Within r2SCAN+rVV10, AgSeCl4 (C2/c) is found to have a hull distance of 83 meV/atom, an atomization energy per atom of 2.32 eV per atom and a calculated density of 3.63 g/cm^3.